Calculated properties

Calculations on Mg5CdS6 (C2/m) (at 300 K) with r2SCAN yield an a-axis phonon thermal conductivity κph of 4.5 W/m-K, a phonon thermal conductivity along b of 4.3 W/m-K and a lattice thermal conductivity along [001] of 4.7 W/m-K. Calculations on Mg3Cs4F10 (Cmce) with r2SCAN yield an optical dielectric constant of 2.19, an ionic contribution to the dielectric constant of 5.24, an index of refraction of 1.48, a n_max − n_min of 0.010, a sub-gap reflectivity R of 0.037 and an electronic contribution to the polarizability of 20.6 Å³ per formula unit. Calculations on V9O17 (P-1) with r2SCAN+U yield an E_form of -2.48 eV/atom. With r2SCAN+rVV10, we obtain for chalcopyrite GaInSb2 (calculated at 300 K) a wavenumber below which vibrational modes carry 50% of the heat current of 28 1/cm and a wavenumber below which vibrational modes carry 90% of the heat current of 73 1/cm. Calculations on epsilon-diindium trisulfide (calculated at 300 K) with r2SCAN yield a median mean free path of heat carriers of 61 nm, a median group speed of heat-conducting phonon modes of 2.4 km s⁻¹ and a median lifetime of heat-carrying phonons of 19 ps. Calculations on InMgHo (P-62m) with r2SCAN + SOC (remark: The undoped crystal's own electrons and holes change the coefficient by 10 μV/K or more up to 10²⁰ per cm³ at 300 K, up to 10²¹ at 600 K and up to 10²¹ at 900 K, and the second set's often at heavier doping and lower temperature too. Those values, of which some even have their sign reversed, hang on the overlap, and on giving electrons and holes the same relaxation time. r2SCAN can close a real gap. In the DFT code and without spin-orbit coupling, HSE06 gives these bands no gap) yield an intrinsic Seebeck coefficient at 300 K with DOS scattering of 4 μV/K, an intrinsic Seebeck coefficient at 600 K with DOS scattering of 7 μV/K and an intrinsic Seebeck coefficient at 900 K with DOS scattering of 6 μV/K. With r2SCAN, we obtain for Ta2S (Pbcm) an E_form of -0.71 eV/atom. Calculations on PKU-5 (Al4B6O15) (at 300 K) with r2SCAN yield a κph of 15 W/m-K, a monoisotopic lattice thermal conductivity of 15 W/m-K, a κL at 100 nm grain size of 8.1 W/m-K, a lattice thermal diffusivity of 6.6 mm²/s, an isochoric volumetric heat capacity of 2.30 MJ/(m³ K) and a specific-heat-weighted anharmonic phonon linewidth in percent of frequency of 0.80. Calculations on alpha-chromium sesquioxide (calculated at 300 K) with r2SCAN+U yield a cutoff frequency for 50% of the phonon heat transport in 100 nm grains of 172 1/cm and a cutoff frequency for 90% of the phonon heat transport in 100 nm grains of 325 1/cm. With r2SCAN, we obtain for ZnNiTi4 (P4/mmm) an electron-phonon coupling parameter λep of 0.44, a relative contribution of the three lowest phonon branches to λ of 40 %, a SC transition temperature (Tc) of 0.58 K, a superconducting critical temperature Tc (anisotropic calculation) of 0.66 K, a Tc^McMillan of 0.68 K and an Allen–Dynes Tc of 0.69 K. With r2SCAN, we obtain for SnGeMoO6 (P42nm) (calculated at 300 K) an a-axis phonon thermal conductivity κph of 11 W/m-K, a phonon thermal conductivity along b of 11 W/m-K and a lattice thermal conductivity along [001] of 11 W/m-K. Calculations on holes in ScH3 (Fm-3m) with HSE06 + SOC yield an absolute Seebeck coefficient S(T = 300 K) at doping level N = 1e+18 cm⁻³ of -8 μV/K, an absolute Seebeck coefficient S(T = 300 K) at doping level N = 1e+19 cm⁻³ of -8 μV/K, an absolute Seebeck coefficient S(T = 300 K) at doping level N = 1e+20 cm⁻³ of -7 μV/K and an absolute Seebeck coefficient S(T = 300 K) at doping level N = 1e+21 cm⁻³ of -4 μV/K. Calculations on CoV2O10P2 (P21/c) with r2SCAN+U and HSE06 yield a ν of the strongest IR band of 797 1/cm, a maximum IR mode intensity of 3521 km/mol, a sum of infrared (IR) band intensities of 17653 km/mol and a highest polar longitudinal optical phonon frequency of 1235 1/cm. Calculations on trithorium tetraphosphide (I-43d) with r2SCAN yield a Fröhlich-model mass m* of valence-band holes of 0.83 m_e and a Frohlich mass (electron) of 0.31 m_e. With HSE06 + SOC, we obtain for electrons as charge carriers in La2SrS2F4 (I4/mmm) an absolute Seebeck coefficient S(T = 300 K) at doping level N = 1e+18 cm⁻³ of -438 μV/K, an absolute Seebeck coefficient S(T = 300 K) at doping level N = 1e+19 cm⁻³ of -246 μV/K and an absolute Seebeck coefficient S(T = 300 K) at doping level N = 1e+20 cm⁻³ of -90 μV/K. With r2SCAN+U, we obtain for Ga2VO4 (Imma) a closest Ga–O contact distance of 1.86 Å and a closest V–O contact distance of 2.10 Å.